Simulation summary

According to DFT (PBEsol), OsPAs (Pmn21) (at 2 GPa) has a calculated band-gap energy of 0.74 eV.